Task: estimate the EAM (force field) result for Co2NiPd3 [P3m1, No. 156].
Answer: c44 44.13 GPa, Poisson's ratio (Voigt–Reuss–Hill average) 0.358, vL (polycrystal) 4.819 km/s, transverse wave speed cT in a polycrystalline solid 2.267 km/s and θD from the mean sound velocity 321.7 K